{"compound": "baddeleyite (ZrO₂)", "system": "point defect W(Zr), charge 0, spin 1, about C1 symmetry, nucleus: Zr with 7 O at 2.05 to 2.28 Å, 3.44 Å from the atom with the most spin", "method": "DD-PBE0 on HSE06 geometries", "remark": "hardly checked against measurements for such a metal; the isotropic part lacks core polarization", "anisotropic component (A∥ − A_iso)/2 of the ⁹¹Zr hyperfine tensor [MHz]": -0.38}